α-cristobalite SiO2(101) with 4.9 single silanols per nm², Cl atom (in C2H5Cl3Mo; bonded to Mo; accepting an H bond from O) of the adsorbed product of the step O-MoCl4* + BEt3 → O-MoEtCl3* + BEt2Cl (earlier: MoCl5 binds at O-H and loses Cl as HCl), coverage 0.61 per nm² | HSE06 ΔSCF on r2SCAN+rVV10 geometries (remark: not checked against measurements; the product may have lower forms) | core-level Cl 2p3/2 binding-energy shift (relative to Cl bonded to H in gaseous HCl) -2.12 eV
gas-phase dissociative ionization e⁻ + ZrCl2(NMe2)2 → ZrCl(NMe2)2⁺ + Cl + 2 e⁻ | ωB97M-V//ωB97X-D3(BJ) (remark: not checked against measurements) | thermochemical threshold energy at 0 K 11.17 eV